compound & symmetry & theory & result \\
\hline
SbO(SO$_{4}$)F & P2$_{1}$/c & DD-RSH-CAM & calculated E$_{g}$ (DD-RSH-CAM) 5.83 eV \\
Rb$_{3}$NdSb$_{2}$O$_{6}$ & P-3m1 & r²SCAN & D$_{calc}$ 4.86 g cm⁻³; energy relative to competing phases -52 meV atom⁻¹ \\